r2SCAN predicts that W2Pt4Ni3 [C2/m] has a lattice constant a of 8.612 Å, a lattice constant b of 3.785 Å, a lattice constant c of 7.993 Å, a density of 17.84 g/cm³, a mean distance to the nearest neighbour of 2.597 Å and a β of the conventional cell of 108.9 °.

HSE06 predicts that SbAl<sub>4</sub>PAs<sub>4</sub> [Imm2, #44] has a density of states within about 0.2 eV of the Fermi level of 0.112 states/eV per atom.

MACE-MPA-0 (machine-learned potential) gives HfNb<sub>5</sub>MoN<sub>7</sub> [I4mm, #107] an elastic constant C44 of 74.23 GPa, a Poisson's ratio (Hill average) of 0.340, a longitudinal speed of sound in a polycrystal of 7.087 km/s, a transverse speed of sound in a polycrystal of 3.486 km/s and an elastic Debye temperature of 522.4 K.

r2SCAN gives Ti<sub>4</sub>ZnRh [P4/nmm, #129] (uniaxially strained by -1.5% along [110]) a density of states within about 0.4 eV of the Fermi level of 0.639 states/eV per atom, an energy relative to the unstrained cell of 1.915 meV/atom and a uniaxial stress, positive in tension of -2.242 GPa.

rMS-RPBEl predicts that CuPt-ordered In<sub>2</sub>AsSb (at p = 4 GPa) has a density of states within about 0.2 eV of the Fermi level of 0.027 states/eV per atom.

PBEsol gives BeSnPSb [Cc] a formation energy of -0.08 eV per atom.

TM predicts that Ga<sub>4</sub>Al<sub>3</sub>N<sub>3</sub>As<sub>4</sub> [Imm2, #44] (remark: doubtful: it includes the strain energy of another functional's geometry) has a formation energy of -0.29 eV per atom.

WC gives CaRuFeP<sub>2</sub> [I-4m2, #119] a formation energy of -0.92 eV per atom.

r2SCAN predicts that KRbLiHgF<sub>6</sub> [P4/nmm, #129] has a density of states within about 0.4 eV of the Fermi level of 0.454 states/eV per atom and an energy relative to the F-43m order of -1.524 meV/atom.

PBEsol predicts that HfSn3O8 [P1] (on the lattice of HfZr3O8) (remark: doubtful: this method may have relaxed the cell to another structure than the given one) has a computed smallest direct gap of 2.213 eV.

PBEsol predicts that Co4Pd3Ni2 [C2/m] has a lowest optical phonon at the zone centre (negative if imaginary) of 136.0 cm⁻¹.

r2SCAN predicts that Mg<sub>3</sub>HgZnS<sub>5</sub> [R3m, #160] (biaxial ε<sub>∥</sub> = +0.5%, (11-20) plane) has an energy relative to the unstrained cell of 0.333 meV/atom and a mean in-plane stress, positive in tension of 0.510 GPa.

r2SCAN+SOC gives Mg2AlSi2 [Immm] a volume of 17.9 Å³ per atom.

MN12-SX gives ScRuZn<sub>5</sub> [P4/mmm, #123] (biaxial ε<sub>∥</sub> = +2.4%, (001) plane) a density of states within about 0.2 eV of the Fermi level of 0.433 states/eV per atom.

N12 predicts that AuCuGaAl [F-43m, #216] (cell parameters taken from NiCuGaAl) has a density of states within about 0.2 eV of the Fermi level of 0.303 states/eV per atom and a mean Fermi velocity of 7.229 10⁵ m/s.

r2SCAN predicts that Fr<sub>2</sub>NiF<sub>6</sub> [Fm-3m, #225] (biaxial ε<sub>∥</sub> = +0.75%, (001) plane) has a volume of 20.9 Å³ per atom.